With r2SCAN, we obtain for monoclinic lanthanum dioxycarbonate (#15) a magnetic moment per atom of 0.0 Bohr magnetons per atom.